Task: estimate the DFT-HSE06 result for tetragonal AgInGa$_5$ [P4/mmm] (-2.4% biaxial strain in the (110) plane).
Answer: volume 20.2 A^3/atom